DFT-HSE06 gives O6Rh2W [P4_2/mnm] a calculated band gap E_g of 1.23 eV. r2SCAN+rVV10 shifted to the HSE06 gap predicts that At2GeLa2 [R-3m] has a n(0) of 3.40, an ε_∞ of 11.6, a refractive index at 589 nm of 2.75, an optical birefringence (λ → ∞) of 0.675, a refractive-index anisotropy at 589 nm of 0.401 and a direct absorption edge (α = 1 μm⁻¹) of 0.74 eV.